Nb2CSeS (space group P321); r2SCAN+rVV10; theoretical band gap 0.00 eV
GeSiO4 (space group C2); r²SCAN; modulus of elasticity in shear 29 GPa; modulus of elasticity 66 GPa
In2Bi (space group P63/mmc); r2SCAN+rVV10; modulus of elasticity in shear 11 GPa; modulus of elasticity 30 GPa
Zn15PtTi16O48 (space group P1); r2SCANh; net magnetization 0.00 μ_B/atom